First-principles data

Task: estimate the binary-encounter-Bethe (BEB) theory on G0W0 levels//ωB97X-D3(BJ) result for gaseous Mo(Me-amd)2 (name: bis(N,N'-dimethylacetamidinato)molybdenum) (remark: not checked against measurements).
Answer: peak total electron-impact ionization cross section 40.8 Å² and electron energy at the peak of the ionization cross section 70 eV

Q: What does binary-encounter-Bethe (BEB) theory on Hartree-Fock orbitals with an ωB97M-V threshold give for gaseous Si(nPr)(OMe)2 (name: dimethoxo(propyl)silicon) (remark: this method missed its lab check)?
A: The peak total electron-impact ionization cross section is 19.3 Å².

Task: estimate the binary-encounter-Bethe (BEB) theory on Hartree-Fock orbitals with an ωB97M-V threshold result for gaseous GaMe2(NH2) (name: amidodimethylgallium) (remark: this method missed its lab check).
Answer: peak total electron-impact ionization cross section 11.6 Å²

Task: estimate the binary-encounter-Bethe (BEB) theory on G0W0 levels//ωB97X-D3(BJ) result for gaseous RhCp(CO)(NCMe) (name: (acetonitrile)(carbonyl)(cyclopentadienyl)rhodium) (remark: not checked against measurements).
Answer: peak total electron-impact ionization cross section 30.7 Å² and electron energy at the peak of the ionization cross section 74 eV

Q: What does binary-encounter-Bethe (BEB) theory on G0W0 levels//ωB97X-D3(BJ) give for gaseous HfBr4 (name: hafnium tetrabromide) (remark: not checked against measurements)?
A: The peak total electron-impact ionization cross section is 20.7 Å² and the electron energy at the peak of the ionization cross section is 62 eV.

Q: What does binary-encounter-Bethe (BEB) theory on Hartree-Fock orbitals with an ωB97M-V threshold give for gaseous B(NH2) (name: amidoboron) (remark: this method missed its lab check)?
A: The peak total electron-impact ionization cross section is 4.62 Å².

Q: What does binary-encounter-Bethe (BEB) theory on Hartree-Fock orbitals with an ωB97M-V threshold give for gaseous SeCl(OMe) (name: chloro(methoxo)selenium) (remark: this method missed its lab check)?
A: The peak total electron-impact ionization cross section is 11.0 Å².

Task: estimate the binary-encounter-Bethe (BEB) theory on G0W0 levels//ωB97X-D3(BJ) result for gaseous Ti(OtBu) (name: (tert-butoxo)titanium) (remark: not checked against measurements; a ground state's spin is unsure).
Answer: peak total electron-impact ionization cross section 18.6 Å² and electron energy at the peak of the ionization cross section 71 eV